{"compound": "amorphous TiO2 with 4.1 OH per nm²", "system": "reaction O-[C6H11]* + Ru(EtCp)2 → O-Ru(EtCp)* + [C6H11]EtCp (Ru(EtCp)2 = bis(ethylcyclopentadienyl)ruthenium) at a full inhibitor layer of 3-hexyne (bound by hexyne + H* → C6H11*; 2.7 per nm²), less one molecule per cell,, 1.46 nm² cell", "method": "rev-vdW-DF2//r²SCAN+rVV10", "remark": "not checked against measurements; one patch of a glass that a learned potential made", "adsorbed-product state energy with respect to the isolated reactants [eV]": 0.44, "net reaction energy with reactants and products at infinite separation [eV]": 1.78}
{"compound": "pristine W(110)", "system": "reaction Hf(MeCp)2Me2 → Hf(MeCp)Me2* + MeCp* (Hf(MeCp)2Me2 = dimethylbis(methylcyclopentadienyl)hafnium), surface cell area 1.13 nm²", "method": "rev-vdW-DF2//r²SCAN+rVV10", "remark": "not checked against measurements; other bonds change too", "adsorbed-product state energy with respect to the isolated reactants [eV]": -1.97}